| Crystal | Space group | Case | Theory | Remark | Result |
|---|---|---|---|---|---|
| double perovskite Ba2LuIrO6 | - | Ir-site Pt (PtIr), 1-in-4 replacement | DFT (PBEsol) | - | mean density of states in a window of roughly ±0.4 eV centred on E_F 0.339 states/eV per atom; spin polarization near the Fermi level -37.55 %; net magnetic moment of the simulation cell (spin only) 6.991 μ_B; highest spin moment of any atom 0.985 μ_B |
| BaGdO3 | No. 167 | (10-10) facet, 5.3-Å-thick slab | hybrid DFT (HSE06) | - | calculated electronic band gap 1.81 eV |
| AgSn4Sb5 | No. 139 | (100) facet, 8.5-Å-thick slab | SOGGA | - | mean density of states in a window of roughly ±0.2 eV centred on E_F 0.296 states/eV per atom |
| V2S3 | No. 167 | (10-11) facet, 4.6-Å-thick slab | DFT (r2SCAN) | - | net magnetic moment μ 0.40 μ_B/atom |
| W2B3 | Imm2 | neutral W vacancy (8-fold site), 25-atom cell, B-rich | rev-vdW-DF2 | doubtful: it includes the strain energy of another functional's geometry | formation enthalpy 2.84 eV |
| Sr6Pt2Au | No. 162 | (11-20) facet, 14.8-Å-thick slab | hybrid DFT (HSE06) | - | vacuum work function 2.58 eV |
| Fe2Al3 | I4/mmm | - | MACE-MPA-0 (machine-learned potential) | - | V/N 12.2 Å^3/atom |
| Ta3NbCr3 | No. 187 | - | PET-OMat-S (machine-learned potential) | - | formation energy per atom -0.02 eV per atom |
| Hf3Ge2 | No. 127 | Hf-site Sr (SrHf) (4-fold site), 1-in-18 replacement | hybrid DFT (HSE06) | - | mean density of states in a window of roughly ±0.4 eV centred on E_F 0.464 states/eV per atom |
| CdHg3ZnTe5 | No. 160 | (11-20) facet, 9.1-Å-thick slab | PBEsol+D3(BJ) | - | calculated direct gap E_g,dir 0.935 eV |
| layered LiNbO2 | - | Nb-site Ru (RuNb), 1-in-8 replacement | hybrid DFT (HSE06) | doubtful: it includes the strain energy of another functional's geometry | energy of substitution 5.41 eV |
| InAl3As2Sb2 | No. 160 | - | MS-PBEl | - | hole conductivity effective mass (directional harmonic mean) 0.192 m_0 |
| Ir8Rh2Co | No. 12 | (001) facet, 11.6-Å-thick slab | r2SCAN-L | doubtful: the run may have ended in a false, metastable or unconverged electronic or spin state | mean density of states in a window of roughly ±0.2 eV centred on E_F 1.373 states/eV per atom; spin polarization near the Fermi level 0.82 %; highest spin moment of any atom 0.247 μ_B |
| Ti5Pd3 | No. 123 | neutral Pd vacancy (VPd) (site 2 of 2), 32-atom cell, Ti-rich growth conditions | PET-MAD-S 1.6 (machine-learned potential) | - | formation enthalpy 1.11 eV |
| Ga2Al5P4As3 | No. 160 | P-site Se (SeP) (site 3 of 4), 1-in-16 replacement | DFT (PBEsol) | - | energy of substitution 0.52 eV |
| Pd7InSb2 | No. 139 | (100) facet, 4.0-Å-thick slab | optB88-vdW | doubtful: it includes the strain energy of another functional's geometry | surface energy 1.23 J/m² |